{"compound": "SrSi2-type BaSi2", "system": "-2% biaxial strain in the (111) plane", "method": "MACE-MPA-0 (machine-learned potential)", "ΔE vs. the undeformed cell [meV/atom]": 7.386, "mean in-plane normal stress in the tension-positive convention [GPa]": -2.398}
{"compound": "WY2N4", "space_group": "Fddd", "method": "PET-MAD-S 1.6+D3(BJ) (machine-learned potential)", "remark": "without LO-TO splitting", "maximum zone-center phonon frequency (no LO-TO splitting) [1/cm]": 916}
{"compound": "NbW", "space_group": "Fd-3m", "method": "HSE06 hybrid DFT", "V/N [Å^3/atom]": 16.6}
{"compound": "PbZnP2", "space_group": "I-42d", "method": "r2SCAN meta-GGA", "V/N [Å^3/atom]": 23.9}
{"compound": "BeMgGe2As4", "space_group": "I-4", "system": "on the lattice of MgBeSi2As4", "method": "SevenNet-l3i5 (machine-learned potential)", "lowest zone-center optical phonon frequency (negative if imaginary) [1/cm]": 41.28}
{"compound": "Ba2As2O7", "space_group": "Imma", "method": "r2SCAN meta-GGA", "direction-averaged hole mass m_h (harmonic mean) [m0]": 1.477}
{"compound": "CuLa5", "space_group": "P4/mmm", "method": "SevenNet-l3i5 (machine-learned potential)", "V/N [Å^3/atom]": 33.0}
{"compound": "ordered Sc0.5Al0.5N", "space_group": "P-4m2", "system": "-2% biaxial strain in the (001) plane", "method": "GGA-PBEsol", "V/N [Å^3/atom]": 12.1}
{"compound": "Pd4Nb", "space_group": "I4/m", "method": "WC", "DOS within ~0.2 eV of E_F [states/eV per atom]": 0.791}
{"compound": "Ge3Si6C", "space_group": "Cm", "system": "+3% uniaxial strain along [001]", "method": "GGA-PBEsol", "lowest zone-center optical phonon frequency (negative if imaginary) [1/cm]": 92.72}
{"compound": "Na2SrGeBr6", "space_group": "R3", "system": "on the lattice of Na2SrSnBr6", "method": "TPSSh", "calculated E_gap [eV]": 4.37}
{"compound": "LaCo2Sn2B", "space_group": "P4/mmm", "system": "on the lattice of LaCo2Ga2B", "method": "optB88-vdW", "magnetic moment per atom [μB/atom]": 0.14}
{"compound": "Ca4Sr2TeSe4S", "space_group": "C2", "method": "GGA-PBEsol", "formation enthalpy [eV per atom]": -1.99}
{"compound": "Al2Au2MgSr", "space_group": "P-3m1", "method": "HSE06 hybrid DFT", "formation enthalpy [eV per atom]": -0.59}
{"compound": "KBa2SbO", "space_group": "P4/mmm", "method": "SCAN", "V/N [Å^3/atom]": 30.7}
{"compound": "CaMg2Sb2", "space_group": "P-3m1", "method": "GGA-PBEsol", "arithmetic mean of the Voigt and Reuss shear moduli [GPa]": 27.46, "E_Hill [GPa]": 67.84, "C11 [GPa]": 82.84, "C12 [GPa]": 29.68, "C13 [GPa]": 23.23}